{"formula": "perovskite phase of SrTiO3", "case": "(001) film at +0.5% biaxial strain, space group Ima2", "xc": "DD-PBE0 on r²SCAN+rVV10 geometries", "remark": "not checked against measurements; its symmetry isn't settled", "computed energy gap [eV]": 3.49}
{"formula": "an isolated pair of neutral Y and Ta atoms", "case": "lowest electronic state found, relative to the separate atoms", "xc": "scalar-relativistic ωB97M-V", "remark": "not checked against measurements; lacks spin-orbit coupling, which matters here", "interatomic potential at 1.8 Å [eV]": 4.039, "interatomic potential at 2 Å [eV]": 0.413, "interatomic potential at 2.2 Å [eV]": -0.676}
{"formula": "chlorinated rutile TiO2(110), with 2.6 terminal Cl and 2.6 bridging Cl per nm²", "case": "surface O atom (bonded to 2 Ti; 1.2 Å below the surface's top heavy atom; one of 3 alike)", "xc": "PBEsol ΔSCF on r²SCAN+rVV10 geometries", "remark": "its lab check passed, but had no case like this", "E_B(O 1s) (E_vac = 0, calibrated to one experimental line) [eV]": 536.32, "ΔBE(O 1s) vs. the substrate peak [eV]": -0.21}
{"formula": "non-crystalline In-Ga oxide of metal composition In:Ga = 1:5", "case": "O atom (bonded to 3 Ga; 3.40 Å from the defect) at interstitial H (charge -1; as a hydroxyl; nearest metals Ga at 2.6 Å, Ga at 2.6 Å, Ga at 2.7 Å, Ga at 2.8 Å and Ga at 2.8 Å)", "xc": "LAK on r²SCAN geometries", "remark": "such values missed their lab check; a learned potential made the glass; metals trap two of the electrons, and in HSE06 such forms are almost never as stable as charge +1; includes a lasting rearrangement of the glass", "¹⁷O QCC (C_Q) [MHz]": 4.19}
{"formula": "surface reaction CNH2(ads) → NH2(ads) + C(ads) on Si-terminated MnP-type RhSi(011) (indexed with b < a < c)", "xc": "RPBE//rev-vdW-DF2", "intrinsic activation energy of the surface step, from the adsorbed reactant [eV]": 1.39}
{"formula": "Be5Zr", "sg": "P6/mmm, #191", "case": "r2SCAN structure", "xc": "r²SCAN + Boltzmann transport with a constant mean free path", "remark": "this method missed its lab check", "295 K Hall concentration (unsigned, from the mean Hall coefficient) [×10²² cm⁻³]": 0.856, "Hall mobility per nm of mean free path at 295 K [cm² V⁻¹ s⁻¹]": 3.74}
{"formula": "the transition state for diffusion of H into the Al-terminated θ-CuAl2(001) surface", "case": "the most weakly bound atom of an adsorbed layer of 9.6 H atoms/nm² (7 per cell), with the others left on the surface, between its most stable site up to 2.15 Å deep and that 2.15 to 5 Å deep", "xc": "rev-vdW-DF2", "remark": "the saddle leads to a state with another adatom moved", "lower of the two H vibrational frequencies perpendicular to the path (host atoms fixed) [1/cm]": 624, "ν_⊥(H) (higher of two modes perpendicular to the path, fixed host) [1/cm]": 1183}
{"formula": "amorphous InGaZnO4 of low density (5.24 g/cm³)", "case": "Ga atom (bonded to 4 O at 1.79 to 1.90 Å) (the lower in coupling of 2 such), defect-free, quenched sample 3", "xc": "r2SCAN", "remark": "such values missed their lab check; a learned potential made the glass; the sign means little, as η is near 1", "⁷¹Ga quadrupole coupling C_Q (eQV_zz/h) [MHz]": 13.9, "electric field gradient asymmetry parameter": 0.94}
{"formula": "AlHMe2 adsorbed on Ir(111), with a quarter layer of O in fcc hollows (2×2)", "case": "coverage 0.98 per nm², reacted: split into AlCH3 (on Ir and O), H (on Ir) and CH3 (on O), 1 Al-H and 1 Al-C bonds opened", "xc": "rev-vdW-DF2", "shortest bond from adsorbate Al to surface Ir [Å]": 2.51}
{"formula": "amorphous indium gallium zinc oxide with an atomic ratio of In:Ga:Zn = 3:1:1", "case": "In atom (bonded to 5 O; to 6 O without the defect; 3.13 Å from the defect) at interstitial H (charge +1; as a hydroxyl; nearest metals Zn at 2.5 Å, In at 2.7 Å, Zn at 2.7 Å, In at 2.8 Å and Zn at 2.8 Å)", "xc": "HSE06 on r²SCAN geometries", "remark": "such values missed their lab check, which had only other elements; a learned potential made the glass", "indium-115 quadrupolar coupling C_Q [MHz]": 235}
{"formula": "gaseous CH2CO", "case": "10 Pa in 100 Pa of N2", "xc": "unimolecular rate theory on CCSD(T)//PBE0-D3(BJ)", "remark": "the same calculation in ωB97M-V missed its lab check on main-group rates; faster routes may be missing; the fastest channel needs a change of spin, so may be far slower", "log10 of the upper limit to the total single-step unimolecular decomposition rate in s⁻¹ at 100 °C": -30.7, "log10 of the upper limit to the total single-step unimolecular decomposition rate in s⁻¹ at 200 °C": -21.6, "log10 of the upper limit to the total single-step unimolecular decomposition rate in s⁻¹ at 300 °C": -15.6, "log10 of the upper limit to the total single-step unimolecular decomposition rate in s⁻¹ at 400 °C": -11.5}
{"formula": "Mg-for-Cu substitution in amorphous Cu50Ta50", "case": "mean over sites", "xc": "r2SCAN", "remark": "this method missed its lab check; a learned potential made the glass; only 1 site gave a value; sites were chosen for an easy hop of the host's atom", "vacancy-hop activation energy relative to Cu self-diffusion (migration barrier difference minus binding energy) [eV]": -0.32}
{"formula": "Pbcn Hf0.5Zr0.5O2 (001) slab in vacuum (6 cation layers)", "case": "indexed on a 5.0 × 5.7 × 5.2 Å cell, Hf and Zr in alternate planes, with 1 H2O taken up on each face per 28 Å² cell", "xc": "one-shot HSE06 on r²SCAN+rVV10 orbitals and geometries", "remark": "this method missed its lab check; sensitive to the arrangement of H; the k-mesh can miss a band edge", "mean bulk-based ionization potential (IP) of the top and bottom surfaces [eV]": 7.38}
{"formula": "α-cristobalite SiO2(101) with 4.9 single silanols per nm²", "case": "surface O atom (bonded to Si, and to Ta of the adsorbate; 0.3 Å below the adsorbate-free surface's top heavy atom) beside the adsorbed product of the step O-TaCl4* + AlMe3 → O-TaMeCl3* + AlMe2Cl (earlier: TaCl5 binds at O-H and loses Cl as HCl), coverage 0.61 per nm²", "xc": "r²SCAN on r²SCAN+rVV10 geometries", "remark": "the product may have lower forms", "ground-state q_Bader(O) [e]": -1.35, "Bader charge on O in the core-hole state, including the charge of the hole [e]": -0.81}
{"formula": "vapor-phase SiH2 insertion into a bond of TiCl4 producing Ti(SiH2Cl)Cl3", "xc": "PW6B95-D3(BJ)//ωB97X-D3(BJ)", "remark": "the same calculation in ωB97M-V missed its lab check on transition metals' reaction enthalpies", "Δ_rH(298 K) [kJ/mol]": -165.5}
{"formula": "SiMe3Cl adsorbed on bare hexagonal La2O3(0001)", "case": "coverage 0.83 per nm², intact", "xc": "r²SCAN+rVV10", "remark": "at best metastable, as a reacted form is lower in r2SCAN+rVV10", "shortest bond from adsorbate Cl to surface La [Å]": 3.22, "largest Si-Cl bond length change, adsorbed minus free molecule [Å]": 0.026, "largest Si-C bond length change, adsorbed minus free molecule [Å]": 0.010}
{"formula": "the gas-phase protolysis SiH2I2 + CH3OH → SiH2IOCH3 + HI", "xc": "ωB97M-V//ωB97X-D3(BJ)", "Δ_rH(298 K) [kJ/mol]": -30.9, "ΔG_rxn (100 °C, 1 bar) [kJ/mol]": -28.3, "ΔG_rxn (200 °C, 1 bar) [kJ/mol]": -27.5, "ΔG_rxn (300 °C, 1 bar) [kJ/mol]": -26.8, "ΔG_rxn (400 °C, 1 bar) [kJ/mol]": -26.1}
{"formula": "solid Ru(C10H14)(C10H8) (C10H14 has SMILES CC1=CCC2C=CCC1C2, C10H8 has SMILES c1ccc2ccccc2c1)", "case": "molecular crystal, space group P21/c, 4 formula units per primitive cell", "xc": "rev-vdW-DF2", "Ru-C bond length (avg.) [Å]": 2.229, "shortest intermolecular d(C···H) [Å]": 2.50, "shortest intermolecular hydrogen–hydrogen contact distance [Å]": 2.16, "shortest intermolecular carbon–carbon contact distance [Å]": 3.38}
{"formula": "tantalum nitride (TaN)", "sg": "P-62m, #189", "case": "chlorine interstitial migration, at rest Cl takes a site of N and pushes that atom out", "xc": "RPBE on rescaled r²SCAN geometries", "remark": "not checked against measurements; the small cell strains the interstitial, raising its energy; the small cell strains the saddle, raising its energy; a lower path may have been missed", "classical energy barrier to three-dimensional migration (no ZPE) [eV]": 3.71, "ZPE-corrected 3D migration barrier (ZPE from r2SCAN) [eV]": 3.71}
{"formula": "C-type yttrium oxide", "case": "gold-for-yttrium substitution, on the 24d site with 6 O neighbours at a mean 2.28 Å", "xc": "HSE06", "nearest-neighbour Au–O distance, charge state -2 [Å]": 2.02, "Au displacement from the ideal lattice site, charge state -2 [Å]": 1.16}
{"formula": "diamond cubic Si", "sg": "Fd-3m", "case": "B on Si's site next to interstitial Co, charge 0, spin 1, about C3v symmetry, nucleus: B with 4 Si at 2.09 to 2.15 Å and 1 Co at 2.17 Å, part of the defect, 2.17 Å from the atom with the most spin", "xc": "PBEsol on HSE06 geometries", "¹¹B isotropic HFCC [MHz]": 0.00, "¹¹B anisotropic hyperfine constant b (A∥ = a + 2b) [MHz]": -0.44, "C_Q(¹¹B) [MHz]": -0.57, "atomic spin population (Voronoi partitioning) [electrons]": 0.094}
{"formula": "an extra Ga atom in hydrogenated amorphous silicon carbonitride (SiCN:H) with 39% H", "case": "charge +3, Fermi level at mid-gap, mean over cells' lowest sites", "xc": "HSE06 on r²SCAN geometries", "remark": "not checked against measurements; the glass is a bond-switching model; the glass settled further in some cells", "solution energy with a gas-phase Ga atom as reference [eV]": 3.24}
{"formula": "GaN(0001) with 75% of the surface Ga atoms terminated by NH2 and 25% by NH3, after replacement of 8.6 NH2/nm² with F", "case": "1.05 nm² cell", "xc": "r²SCAN+rVV10", "remark": "from a provisional projection; the polar slab has an unscreened field", "average Ga-N back-bond ICOHP before surface modification (bonds that stay intact, surface Ga that receives 1 added F) [eV]": -5.63, "post-modification mean ICOHP of surviving back bonds to N at surface Ga bonded to 1 added F [eV]": -5.68}
{"formula": "pristine Ru(0001)", "case": "ordered monolayer of the thiol C8H18S (R-SH → RS* + ½ H2, R = octyl), 4.54 molecules per nm², 2 per cell", "xc": "optB88-vdW on rev-vdW-DF2 geometries", "remark": "not checked against measurements", "ΔE_rxn per molecule (vs uncoated surface + gas, negative if favourable) [eV]": -2.92}
{"formula": "gaseous MoCl2(NCMe)2⁺", "case": "quartet, cation of: bis(acetonitrile)dichloromolybdenum", "xc": "ωB97X-D3(BJ)", "central atom–ligand distance d(Mo–Cl) [Å]": 2.237, "central atom–ligand distance d(Mo–N) [Å]": 2.130, "Cl–Mo–Cl interatomic angle [°]": 124, "Cl–Mo–N angle [°]": 92, "N–Mo–N interatomic angle [°]": 171}
{"formula": "0.5 ML O(3-fold hollow)/Mo(110)-(2×1)", "case": "surface O atom (bonded to 3 Mo, and to Hf of the adsorbate; 0.1 Å above the adsorbate-free surface's top heavy atom; one of 2 alike) beside intact adsorbed Hf(OMe)4, coverage 0.89 per nm²", "xc": "RPBE ΔSCF on r²SCAN+rVV10 geometries", "remark": "its lab check passed, but had no case like this", "binding energy of the O 1s photoemission line (zero at the Fermi level, calibrated using one measured line) [eV]": 530.64}
{"formula": "cobalt monosilicide (CoSi)", "sg": "P213, #198", "case": "niobium-for-cobalt substitution", "xc": "RPBE + defect scattering theory", "remark": "not checked against measurements; only the initial slope, as a whole at.% may add far less; may not be converged with the cell's size; it's magnetic in only some functionals", "Δρ_0/c in the dilute limit [μΩ cm per at.%]": 2880}
{"formula": "germanium (Ge)", "case": "germanium interstitial, at the measured lattice, charge +1, spin 1/2, about Cs symmetry, nucleus: Ge with 4 Ge at 2.44 to 2.46 Å, 3.39 Å from the atom with the most spin, mean of 2 alike", "xc": "DD-PBE0 on HSE06 geometries", "remark": "this charge is never the stable one", "atomic spin population (Voronoi partitioning) [electrons]": 0.017}
{"formula": "Au_4 on clean tetragonal W2N(001) (β-Mo2N structure)", "case": "unreacted with the surface", "xc": "PBEsol", "remark": "the same calculation in r2SCAN+rVV10 missed its lab check; the surface is metastable, as it has a lower form", "energy of the heaped or upright form less the flat-lying form [eV]": 1.74}
{"formula": "polar o-phase (Pca21) HfO2 (111) film with 5 layers of metal ions and vacuum on both sides", "case": "polar axis c, with 4 H2O taken up on each face per 45 Å² cell", "xc": "r²SCAN+rVV10", "remark": "not checked against measurements; some molecules are loosely bound and turn easily; sensitive to the arrangement of H; the k-mesh can miss a band edge", "IP of the P+ surface [eV]": 4.29, "IP (P⁻ surface) [eV]": 6.04, "E_ea (positively polarised face) [eV]": 0.93, "E_ea (negatively polarised face) [eV]": 2.69, "computed energy gap (counting any surface states) [eV]": 3.36}
{"formula": "rutile GeO2", "sg": "P42/mnm", "case": "F migration by the vacancy mechanism, path: the lowest for long-range travel along one line, on O's site, paired with a vacancy of O, charge +3", "xc": "r2SCAN", "remark": "the pair may not be bound; a rival form or path lies close; not checked against measurements", "ΔP_min, lowest principal value of the transition-state elastic dipole tensor less the orientational average of the ground-state one (P > 0 for expansion) [eV]": -8.9, "intermediate principal value of the saddle-point elastic dipole tensor relative to the orientation-averaged ground state (positive = expansive) [eV]": 7.5, "largest principal value of the saddle-point elastic dipole tensor relative to the orientationally averaged ground-state dipole tensor (positive for lattice expansion) [eV]": 15.2}
{"formula": "wurtzite Al0.67Sc0.33N doped with 16.7% La on the cation sites", "case": "(0001) film at -1% biaxial strain, one quasi-random Al24Sc16La8N48 cell, single domain", "xc": "LDA", "remark": "the same calculation in r2SCAN+rVV10 missed its lab check", "effective piezoelectric coefficient d33,f of a clamped film along the film normal [pm/V]": 10.93}